[HSE06 hybrid DFT] interstitial H in a non-crystalline In-Sn-Zn mixed oxide (In:Sn:Zn = 1:1:1 by moles of metal), mean over sites (remark: a learned potential made the glass; probably too shallow; leaves out levels buried in the valence band, so may be too shallow): occupied KS level of H measured from the conduction-band minimum, q = -1 = -1.62 eV